Simulation summary

compound & symmetry & case & functional & result \\
\hline
TaMoO$_4$ & - & two-dimensional crystal, ε$_{biax}$ = +0.75% in plane & PBEsol & mean nearest-neighbour (NN) spacing 2.045 Å; distance between the outermost atomic planes 2.372 Å; d$_{min}$(O–first shell) 2.044 Å; longest O–X distance (X = first-shell neighbor) 2.070 Å \\
La$_2$NiSnO$_6$ & No. 123 & with the lattice vectors of La$_2$NiGeO$_6$ & PBEsol & mean nearest-neighbour (NN) spacing 2.033 Å; mean bond length between the Sn site and its 6 nearest neighbours 1.934 Å \\
α-germanium monotelluride & No. 160 & (0001) biaxial strain, ε$_∥$ = +1.5%, ε$_⊥$ = 0 & PBEsol & mean nearest-neighbour (NN) spacing 2.849 Å; d$_{min}$(Ge–first shell) 2.849 Å; longest Ge–X distance (X = first-shell neighbor) 3.169 Å \\
In2Te2S & - & sheet & PBE & mean nearest-neighbour (NN) spacing 2.877 Å; distance between the outermost atomic planes 6.663 Å; unit-cell parameter a 4.100 Å; mean bond length between the In site and its 6 nearest neighbours 2.895 Å \\